{"compound": "RuLa3Mg", "space_group": "Pm-3m", "method": "MS1", "volume [Å³ per atom]": 33.6}